Calculated properties

formula; space group; method; largest atomic magnetic moment [μ_B]; J_s [T]; energy of the lowest non-ferromagnetic order relative to the ferromagnetic state [meV per magnetic atom]
ZnFeO3; R3; r²SCAN+U; 3.90; 0.93; 2
Cs2LiMnCl6 (cesium lithium manganese chloride); I4/mmm; r²SCAN+U; 3.82; 0.17; 5